{"formula": "Sr2ScAlS5", "sg": "Cmc21", "case": "at 600 kelvin", "xc": "r²SCAN", "median phonon group velocity (heat-carrying modes, minimum-κ direction) [km/s]": 2.3, "median phonon scattering time for heat-carrying modes in the direction of poorest heat conduction [ps]": 7.4}
{"formula": "Ti2Ag", "sg": "I4/mmm", "case": "at 300 kelvin", "xc": "r²SCAN", "median group speed of heat-carrying modes in the direction of best heat conduction [km/s]": 2.1, "κ-weighted median phonon lifetime for transport along the most conductive direction [ps]": 5.0}
{"formula": "Gd2OSe2", "sg": "Pnma", "case": "at 300 kelvin", "xc": "r²SCAN", "median group speed of heat-carrying modes in the direction of best heat conduction [km/s]": 1.6, "κ-weighted median phonon lifetime for transport along the most conductive direction [ps]": 8.3}
{"formula": "BaMn(PO4)2", "sg": "P-3", "case": "at 300 kelvin", "xc": "r2SCAN+U", "median phonon group velocity (heat-carrying modes, minimum-κ direction) [km/s]": 2.4, "median phonon scattering time for heat-carrying modes in the direction of poorest heat conduction [ps]": 10}